First-principles data

a-InGaZnO4 (low density, 5.53 g/cc), O atom (bonded to 2 In, 1 Ga and 1 Zn at 2.02 to 2.13 Å), defect-free, quenched sample 6; DFT-r2SCAN (remark: such values missed their lab check; a learned potential made the glass); ¹⁷O quadrupolar coupling constant C_Q -2.46 MHz; EFG asymmetry parameter η 0.37